Calculated properties

r2SCAN+U run on ZnCo(PO4)(OH) [P-1, No. 2], at 300 K finished: force from third-order IFCs as % of that from second-order IFCs at classical thermal displacements = 15, percent of heat-carrying phonon scattering due to four-phonon processes = 18, percent of lattice heat conduction due to interband phonon tunneling = 8